With SOGGA, we obtain for IrZr<sub>3</sub> (Pm-3n) an E<sub>f</sub> of -0.45 eV atom⁻¹. Calculations on Ti<sub>5</sub>ZrN<sub>8</sub> (Cmmm) with PBEsol yield an E<sub>f</sub> of -1.43 eV atom⁻¹. With LDA, we obtain for PtFeF<sub>6</sub> (P-31c) (ferromagnetically ordered) (remark: doubtful: it includes the strain energy of another functional's geometry) an E<sub>f</sub> of -1.82 eV atom⁻¹. With AM05, we obtain for LiYO<sub>2</sub> (P6<sub>3</sub>/mmc) an E<sub>f</sub> of -2.89 eV atom⁻¹.